{"compound": "Pt₉TiHf₂", "space_group": "P-3m1", "system": "(0001) in-plane biaxial strain of -2.25%", "method": "DFT-r2SCAN", "ε_⊥ (normal to the (0001) plane) [%]": 1.639}
{"compound": "Ga₂FeSi", "space_group": "P6₃/mmc", "system": "(0001) in-plane biaxial strain of -2.4%", "method": "DFT-r2SCAN", "ε_⊥ (normal to the (0001) plane) [%]": 1.391}
{"compound": "Ga2Al2N3As", "space_group": "P3m1", "system": "+3% biaxial strain in the (0001) plane", "method": "DFT-r2SCAN", "ε_⊥ (normal to the (0001) plane) [%]": -2.103}
{"compound": "Al₄InPAs₄", "space_group": "R3m", "system": "(0001) in-plane biaxial strain of +2%", "method": "DFT-r2SCAN", "ε_⊥ (normal to the (0001) plane) [%]": -0.970}
{"compound": "Ni₂PdCo", "space_group": "R3m", "system": "(0001) in-plane biaxial strain of -1.2%", "method": "DFT-r2SCAN", "ε_⊥ (normal to the (0001) plane) [%]": 0.876}
{"compound": "HfZrSe2Te2", "space_group": "P-3m1", "system": "+0.5% biaxial strain in the (0001) plane", "method": "r²SCAN+D3(BJ)", "ε_⊥ (normal to the (0001) plane) [%]": -0.243}
{"compound": "MoTaS₃Te", "space_group": "P3m1", "system": "(0001) in-plane biaxial strain of -1%", "method": "r²SCAN+D3(BJ)", "ε_⊥ (normal to the (0001) plane) [%]": 0.383}
{"compound": "Al₂BP₃", "space_group": "P3m1", "system": "(0001) in-plane biaxial strain of -1%", "method": "DFT-r2SCAN", "ε_⊥ (normal to the (0001) plane) [%]": 0.424}
{"compound": "NaH3N3C3O3Cl", "space_group": "R3m", "system": "-1.5% biaxial strain in the (0001) plane", "method": "DFT-r2SCAN", "ε_⊥ (normal to the (0001) plane) [%]": 1.643}
{"compound": "Zn2SSe", "space_group": "R3m", "system": "-1% biaxial strain in the (0001) plane", "method": "DFT-r2SCAN", "ε_⊥ (normal to the (0001) plane) [%]": 0.634}
{"compound": "B₃P₂Sb", "space_group": "P3m1", "system": "(0001) in-plane biaxial strain of -1.5%", "method": "DFT-r2SCAN", "ε_⊥ (normal to the (0001) plane) [%]": 0.334}
{"compound": "Zn₂Cd₃Se₂Te₃", "space_group": "R3m", "system": "(0001) in-plane biaxial strain of -1.5%", "method": "DFT-HSE06", "ε_⊥ (normal to the (0001) plane) [%]": 1.082}
{"compound": "Cd₄RbP₂As", "space_group": "R-3m", "system": "(0001) in-plane biaxial strain of +1.5%", "method": "DFT-r2SCAN", "ε_⊥ (normal to the (0001) plane) [%]": -1.100}
{"compound": "ZnSrLiF₆", "space_group": "P312", "system": "(0001) in-plane biaxial strain of +0.75%", "method": "DFT-r2SCAN", "ε_⊥ (normal to the (0001) plane) [%]": -0.784}
{"compound": "HP-bismuth oxide", "space_group": "P31c", "system": "(0001) in-plane biaxial strain of -1.6%", "method": "DFT-r2SCAN", "ε_⊥ (normal to the (0001) plane) [%]": 0.321}
{"compound": "SiSTe", "space_group": "R-3m", "system": "-1.5% biaxial strain in the (0001) plane", "method": "r²SCAN+D3(BJ)", "ε_⊥ (normal to the (0001) plane) [%]": 0.623}
{"compound": "MgSn4Se5", "space_group": "R-3m", "system": "+1% biaxial strain in the (0001) plane", "method": "DFT-r2SCAN", "ε_⊥ (normal to the (0001) plane) [%]": -0.969}
{"compound": "CdSrAsI", "space_group": "R-3m", "system": "(0001) in-plane biaxial strain of +2%", "method": "r²SCAN+D3(BJ)", "ε_⊥ (normal to the (0001) plane) [%]": -1.394}
{"compound": "Zn₄SSe₃", "space_group": "P3m1", "system": "(0001) in-plane biaxial strain of -0.5%", "method": "DFT-r2SCAN", "ε_⊥ (normal to the (0001) plane) [%]": 0.291}
{"compound": "GaIn₂N₃", "space_group": "P-3m1", "system": "(0001) in-plane biaxial strain of +2%", "method": "DFT-PBEsol", "ε_⊥ (normal to the (0001) plane) [%]": -0.987}
{"compound": "SnCu₂Cl₆", "space_group": "R3", "system": "(0001) in-plane biaxial strain of +1.5%", "method": "r²SCAN+D3(BJ)", "ε_⊥ (normal to the (0001) plane) [%]": -0.694}
{"compound": "BiTlAg₂Cl₆", "space_group": "R3", "system": "(0001) in-plane biaxial strain of +1%", "method": "DFT-r2SCAN", "ε_⊥ (normal to the (0001) plane) [%]": -1.498}
{"compound": "Ga₂CuAgO₄", "space_group": "P-6m2", "system": "(0001) in-plane biaxial strain of -3.6%", "method": "DFT-HSE06", "ε_⊥ (normal to the (0001) plane) [%]": 1.330}
{"compound": "SnPb₃Se₄", "space_group": "R-3m", "system": "(0001) in-plane biaxial strain of -3%", "method": "DFT-r2SCAN", "ε_⊥ (normal to the (0001) plane) [%]": 3.054}